crystal	space group	functional	E_form [eV per atom]
CaAuZn3	I4mm	PET-OMat-S (machine-learned potential)	-0.40